{"compound": "Na4U3ZrN8", "space_group": "R-3m, no. 166", "method": "DFT-r2SCAN", "effective mass of electrons in the (001) plane [m_0]": 12}
{"compound": "Rb2AgInBr6", "space_group": "P2_1/c, no. 14", "method": "DFT-HSE06", "computed minimum direct band gap [eV]": 1.96, "computed E_gap with SO coupling [eV]": 1.94}
{"compound": "CoRh2Pt5", "space_group": "Fmmm, no. 69", "method": "DFT-r2SCAN", "⟨V_Bader⟩(Co) [Å³]": 10.1, "⟨V_Bader⟩(Rh) [Å³]": 13.6, "⟨V_Bader⟩(Pt) [Å³]": 15.9}
{"compound": "In5Bi3", "space_group": "I4/mcm, no. 140", "method": "r2SCAN+rVV10", "number of electrons in occupied 5s states per In atom": 1.4, "normalized first moment of the occupied In 5s projected density of states about EF [eV]": -4.53, "number of electrons in occupied 5p states per In atom": 1.6, "number of electrons in occupied 6s states per Bi atom": 1.7, "normalized first moment of the occupied Bi 6s projected density of states about EF [eV]": -10.60, "number of electrons in occupied 6p states per Bi atom": 3.2}
{"compound": "C16H17IO3", "space_group": "P-1, no. 2", "method": "r2SCAN+rVV10 shifted to the HSE06 gap", "long-wavelength refractive index": 1.73, "high-frequency relative permittivity": 3.00, "refractive index at 589 nm": 1.77, "zero-frequency electronic birefringence Δn(0)": 0.212, "optical birefringence at 589 nm": 0.236, "Abbe number Vd": 31}
{"compound": "Mg2AgAu4In", "space_group": "R-3m, no. 166", "method": "DFT-r2SCAN", "⟨V_Bader⟩(Mg) [Å³]": 5.8, "⟨V_Bader⟩(Ag) [Å³]": 16.9, "⟨V_Bader⟩(Au) [Å³]": 24.7, "⟨V_Bader⟩(In) [Å³]": 16.8}
{"compound": "C12H8Cl2N2O2Os", "space_group": "Pc, no. 7", "method": "r2SCAN+rVV10", "number of electrons in occupied 2p states per N atom": 3.4, "band center ε_2p − E_VBM of occupied N states [eV]": -5.43, "number of electrons in occupied 1s states per H atom": 0.7, "band center ε_1s − E_VBM of occupied H states [eV]": -6.22, "number of electrons in occupied 5d states per Os atom": 6.5, "band center ε_5d − E_VBM of occupied Os states [eV]": -2.84}
{"compound": "Ca6Cu2Au", "space_group": "Immm, no. 71", "method": "DFT-r2SCAN", "enthalpy of formation [eV atom⁻¹]": -0.20}
{"compound": "EuAl2CmO6", "space_group": "Imm2, no. 44", "method": "DFT-HSE06", "computed bandgap energy [eV]": 1.95}
{"compound": "LaAg2Sn", "space_group": "P63/mmc", "method": "DFT-r2SCAN", "ε1 at 633 nm": 4.0, "ε″(633 nm)": 18}
{"compound": "inverse Heusler Mn2CoSi", "space_group": "F-43m", "method": "DFT-r2SCAN", "computed width of the forbidden gap in the insulating spin sub-band [eV]": 1.13}
{"compound": "Ti2Te2S", "space_group": "P2_1/m, no. 11", "method": "DFT-r2SCAN", "first-neighbor distance r(Ti–S) [Å]": 2.39, "first-neighbor distance r(Ti–Te) [Å]": 2.73}